Simulation summary

YBiFe2O6 in R3
functional: r2SCAN+U
remark: without LO-TO splitting
top zone-centre optical mode: 657 cm^-1